| crystal | system | theory | remark | reactive adsorption energy from the gas (negative if exothermic) [eV] |
|---|---|---|---|---|
| AlMe3 adsorbed on bare Si(111), with adatoms and rest atoms (2×2) | coverage 0.65 per nm², reacted: split into AlC2H6 (on Si) and CH3 (on Si), 1 Al-C bond opened | RPBE-D3//r2SCAN+rVV10 | the same calculation in r2SCAN+rVV10 missed its lab check; counts from the monomer, though the vapour can be largely dimers; other products may be lower | -2.16 |